Simulation summary

r2SCAN+rVV10 predicts that a surface Rh atom (bonded to 9 Rh, and to Cl of the adsorbate; level with the adsorbate-free surface's top heavy atom; one of 4 alike) beside intact adsorbed WOCl4 on bare Rh(111) (coverage 1.01 per nm²) (remark: partly dissociated, with a bond stretched by over 18%; at best metastable, as a reacted form is lower) has a d_min(Rh–Rh) of 2.62 Å, a max. Rh-Rh bond distance of 2.75 Å and a bond length between surface Rh and adsorbate Cl of 2.49 Å.